DFT results

tetragonal Hf3MnPd12 intermetallic (space group P4/mmm, #123), under +4.5% shear between [001] and [110] | DFT-HSE06 | theoretical bandgap: 0.00 eV
triclinic C10H6Br2CuI4N2 (space group P-1, #2) | PBEsol+D3(BJ) | theoretical bandgap: 0.52 eV
SrO6Br2 (space group C2/c), on the lattice of BaO6Br2 | DFT-HSE06 | theoretical bandgap: 6.17 eV
tetragonal Co3Pd2 intermetallic (space group P4/mmm, #123), lattice fixed to that of Co3Ni2 | BEEF-vdW | theoretical bandgap: 0.00 eV
tetragonal gold nickel antimonide Au5NiSb (space group P4/mmm, #123), lattice fixed to that of Au5NiAs | DFT (LDA) | theoretical bandgap: 0.00 eV
ZnSiP2 (space group Pna21), +1.5% uniaxial strain along [100], other dimensions held | r²SCANh | theoretical bandgap: 2.37 eV; vs experiment: unstrained ZnSiP2 (chalcopyrite, I-42d): band gap = 2.1 eV
perovskite CaH3Rb, +0.8% (001) biaxial strain | TPSS | theoretical bandgap: 3.67 eV
orthorhombic U2CoPtSn intermetallic (space group Pmc21, #26) | DFT-PBEsol | theoretical bandgap: 0.00 eV